First-principles data

- TiVB₂ [Pm]: RPA@r2SCAN mixing energy relative to VB and TiB in the Cmcm structure 1.597 meV per atom